Calculated properties

Formula; Theory; {100} facet exposure percentage [%]
L1_2-Pd3Y (Y richness = 0.345); PBE surface energies in the Wulff construction; 20.7